{"compound": "CdHg3ZnS5", "space_group": "R3m", "method": "HSE06", "electron effective mass [m0]": 0.10}
{"compound": "Pb4ZnS5 (lead zinc sulfide)", "space_group": "I4", "method": "DD-PBE0", "calculated lowest direct bandgap [eV]": 1.726}
{"compound": "Cs2RbMg3H9 (cesium rubidium magnesium hydride)", "space_group": "R-3m", "method": "LC-ωPBE", "calculated lowest direct bandgap [eV]": 9.683}
{"compound": "K2HfF4BrCl", "space_group": "Cm", "method": "N12-SX", "calculated VBM–CBM gap [eV]": 6.8}
{"compound": "MgCd2S3 (magnesium cadmium sulfide)", "space_group": "P3m1", "system": "(0001) in-plane biaxial strain of -1%", "method": "r2SCAN", "calculated lowest direct bandgap [eV]": 1.957}
{"compound": "PdZn3", "space_group": "I4/mmm", "method": "LDA", "calculated VBM–CBM gap [eV]": 0.0}
{"compound": "TiMoN (titanium molybdenum nitride)", "space_group": "P4/nmm", "method": "r2SCAN", "remark": "without LO-TO splitting", "maximum zone-center phonon frequency (no LO-TO splitting) [cm^-1]": 619}
{"compound": "Sc2Ni5RhB4", "space_group": "Cmmm", "method": "r2SCAN", "mean Ni–neighbor distance (4 nearest neighbors) [angstrom]": 2.079}
{"compound": "Ca6TiO8 (calcium titanium oxide)", "space_group": "Fm-3m", "method": "PET-OMat-S (machine-learned potential)", "shear modulus (VRH average) [GPa]": 66.42, "isotropic Young's modulus in the Voigt–Reuss–Hill (VRH) scheme [GPa]": 164.3, "elastic stiffness constant C11 [GPa]": 193.3, "elastic stiffness constant C12 [GPa]": 59.47, "elastic stiffness constant C44 [GPa]": 66.10, "isotropic Poisson ratio (VRH)": 0.237}
{"compound": "VS2", "space_group": "R-3m", "system": "+1.6% biaxial strain in the (0001) plane", "method": "PBEsol+SOC", "net magnetic moment μ [μ_B/atom]": 0.1}
{"compound": "In2Ga2S3Se", "space_group": "P3m1", "system": "3 GPa", "method": "r²SCAN+D3(BJ)", "calculated lowest direct bandgap [eV]": 1.438}
{"compound": "InGaPSb", "space_group": "Pmm2", "method": "SG4", "remark": "without LO-TO splitting", "maximum zone-center phonon frequency (no LO-TO splitting) [cm^-1]": 308}
{"compound": "BaLaPd2Sb2", "space_group": "P-3m1", "method": "HISS", "electronic density of states near the Fermi level (within about 0.2 eV) [states/eV per atom]": 0.241}
{"compound": "KAgC2 (potassium silver carbide)", "space_group": "P4/mmm", "method": "PBE0", "minimum optical phonon frequency ω_min at the Γ point (imaginary modes negative) [cm^-1]": 66.69}
{"compound": "Ba-Ca-Ni compound BaCaNi", "space_group": "P2_1/m", "system": "uniaxial [100] strain of +2%, laterally clamped", "method": "r2SCAN", "E(ε) − E(0) [meV atom⁻¹]": 0.767, "σ_uniaxial (tensile > 0) [GPa]": 0.331}
{"compound": "LaPtGe2Sn", "space_group": "I4mm", "method": "HSE06", "formation enthalpy [eV atom⁻¹]": -0.8}
{"compound": "W-Ni-Pd compound WNi3Pd", "space_group": "Cm", "method": "SevenNet-0 (machine-learned potential)", "remark": "doubtful: it relaxed to a cell whose proportions differ from the given one's by over 8%", "shear modulus (VRH average) [GPa]": 59.13, "isotropic Young's modulus in the Voigt–Reuss–Hill (VRH) scheme [GPa]": 164.0, "maximum zone-centre phonon frequency ω_max of the modelled cell [cm^-1]": 242.6, "formation energy referenced to the I4/m phases of WPd4 and WNi4 [meV atom⁻¹]": 14.99, "isotropic Poisson ratio (VRH)": 0.387, "aggregate compressional wave velocity V_P [km s⁻¹]": 5.075}
{"compound": "NaAgF2 (sodium silver fluoride)", "space_group": "P2_1/m", "system": "uniaxial strain ∥ [100]: +1%", "method": "r2SCAN", "remark": "without LO-TO splitting", "maximum zone-center phonon frequency (no LO-TO splitting) [cm^-1]": 311}
{"compound": "LiTaOsGe", "space_group": "F-43m", "method": "PET-OMat-S (machine-learned potential)", "incompressibility [GPa]": 184}
{"compound": "BaAg2O2 (barium silver oxide)", "space_group": "I4_1/amd", "method": "EV93", "calculated VBM–CBM gap [eV]": 2.0}
{"compound": "Cu2CdGeS3Se", "space_group": "Cm", "method": "LDA", "remark": "doubtful: the gap is so narrow that the bands may be inverted", "electron effective mass [m0]": 0.06}
{"compound": "SnGe3O8", "space_group": "Immm", "method": "MS-PBEl", "volume [Å³ per atom]": 10}
{"compound": "KRbCdZn2Se4", "space_group": "Cm", "method": "HSE06", "calculated VBM–CBM gap [eV]": 2.3}
{"compound": "Hf-Pd-Ag-Ga compound HfPdAgGa", "space_group": "F-43m", "method": "r²SCAN+rVV10", "formation enthalpy [eV atom⁻¹]": -0.4}